According to PBEsol, CaSr in Pmmn, no. 59 (2:2 superlattice) has a mean distance from Sr to its 12 nearest neighbours of 4.047 Å.

According to MS2, Hf₂CN in P4/mmm, no. 123 (1:1 superlattice) has a density of states within about 0.4 eV of the Fermi level of 0.218 states/eV per atom.

According to PBE, Y2Nb2N4SeS in P3m1 (2 + 2 superlattice) (remark: doubtful: it includes the strain energy of another functional's geometry) has a formation energy of -1.3 eV/atom.

At the PET-OMat-S (machine-learned potential) level, IrCu3 in R-3m shows a formation energy of 0.1 eV/atom.

According to EAM (force field), Ni₂Pt₄CoFe in Pmmm, no. 47 (2:2 superlattice) has a volume of 13 Å³/atom.

At the PBE level, Ta₂AsP in Imm2, no. 44 shows a volume of 17 Å³/atom.

At the PBE level, rock-salt magnesium selenide in Fm3̄m, no. 225 shows a formation energy of -1.2 eV/atom. As measured, it has a formation enthalpy of -272 kJ/mol, or -1.41 eV/atom (NaCl type (B1), 298 K).

According to PBEsol, Mg₃AsP in P3̄m1, no. 164 (2:2 superlattice) has a bulk modulus of 60 GPa.

According to PET-MAD-S 1.6 (machine-learned potential), Mg3In3Ge2 in Pm has a shear modulus (Hill average) of 14.07 GPa, a Young's modulus (Hill average) of 38.06 GPa and a highest zone-centre vibration of the computed cell of 249.7 cm⁻¹.

According to PBEsol, a sheet of TaS2 (two layers, turned 180°, S over a hollow) has a density of states within about 0.2 eV of the Fermi level of 0.736 states/eV per atom.

According to PBE+D3(BJ), Sn₃HfSe₄S₄ in Cm, no. 8 (2:2 superlattice) has a formation energy of -0.7 eV/atom.

According to PBE, FeCo in P6̄m2, no. 187 has a density of states within about 0.4 eV of the Fermi level of 1.804 states/eV per atom and a spin polarisation near the Fermi level of 21.78 %.

According to HSE03, HfTiO₄ (hafnium titanate) in P2/c, no. 13 (2:2 superlattice) has a calculated band gap of 4.3 eV. Experimentally, HfTiO4 (orthorhombic, Pbcn) has an optical gap of 3.42 eV (film, as deposited, indirect allowed transition, XPS Hf:Ti 0.48:0.52, optical absorption).

At the PBE level, GaAlSc₂N₄ in P2/m, no. 10 (2:2 superlattice) (remark: doubtful: it includes the strain energy of another functional's geometry) shows a formation energy of -1.4 eV/atom.

At the PBE level, TiHfW₂O₈ in Pmmm, no. 47 (1:1 superlattice) shows a density of states within about 0.4 eV of the Fermi level of 0.609 states/eV per atom.

At the PBE level, Nb2TiMoN4 in P-3m1 (2 + 2 superlattice) shows a volume of 10 Å³/atom.

At the PBEsol level, PtSnS₂SeTe in Pm, no. 6 (2:2 superlattice) shows a formation energy of -0.3 eV/atom.

According to r²SCAN+rVV10, an atomically thin sheet of PtSe₂ (platinum(IV) selenide) (two stacked monolayers, same orientation, selenium above deeper-lying selenium) has an electron affinity of 4.7 eV.